Calculated properties

Q: What does r2SCAN meta-GGA give for a vacant selenium site in 2H-WSe$_{2}$ (total magnetic moment 0 μB for q = 0 and 1 μB for q = -1) (remark: such values missed their lab check)?
A: The reorganization energy in charge state 0, from the optimized geometry of charge state -1 is 0.11 eV, the Huang–Rhys factor on the q = 0 potential energy surface, starting from the q = -1 structure is 8.0, the effective mode energy in charge state 0, one-dimensional 0/-1 configuration coordinate is 14 meV, the reorganization energy in charge state -1, from the optimized geometry of charge state 0 is 0.10 eV, the Huang–Rhys factor on the q = -1 potential energy surface, starting from the q = 0 structure is 7.9 and the effective mode energy in charge state -1, one-dimensional 0/-1 configuration coordinate is 13 meV.

Task: estimate the rev-vdW-DF2 result for O transfer from IrO(cod)* to the Ir(100) surface, forming Ir(cod)* (cod: 1,5-cyclooctadiene) (remark: this method puts whole depositions too far uphill).
Answer: reaction energy at infinite separation of the adsorbed species -0.42 eV

Task: estimate the r2SCAN meta-GGA result for a pair made of a substitutional gold atom and an iron interstitial in Si (charge-state-specific ground-state geometry) (remark: the spin is unsure).
Answer: lowest principal value of the force dipole tensor at defect charge q = 0 (positive when it dilates the crystal) -3.1 eV, intermediate principal elastic dipole component, charge 0 (sign convention: positive = expansive) 6.1 eV and highest principal component of the elastic dipole tensor, P$_{max}$ (charge state 0, positive for expansion of the host) 7.9 eV

Q: What does RPBE//rev-vdW-DF2 give for Hhfac adsorbed on Rh(100) (Hhfac: hexafluoroacetylacetone (enol)) (remark: the same calculation in rev-vdW-DF2 missed its lab check)?
A: The E$_{ad}$ (negative = bound) is -0.42 eV and the formation energy with H$_{2}$O(g), CH$_{4}$(g), HF(g) and H$_{2}$(g) as reference species is 10.91 eV.